compound  case  functional  depth of the donor charge transition level from the CBM [eV]  acceptor ionization energy ΔEA from the valence band edge [eV]  distance of the deepest charge transition level from the closer band edge [eV]
Gd2S3-type Y2O3  P_i center  r²SCAN, against HSE06's band edges  1.18  3.10  1.30